First-principles data

HSE06 run on monoclinic HfO2 [P21/c], In on Hf's site next to interstitial Li, charge +1, spin 1/2, about C1 symmetry, nucleus: Hf with 7 O at 2.05 to 2.24 Å, 3.56 Å from the atom with the most spin (remark: the isotropic part lacks core polarization) finished: smallest-magnitude principal value of the ¹⁷⁷Hf hyperfine tensor = -11.3 MHz, ¹⁷⁷Hf principal hyperfine coupling constant (middle by magnitude) = -11.5 MHz, largest-magnitude principal value of the ¹⁷⁷Hf hyperfine tensor = -12.8 MHz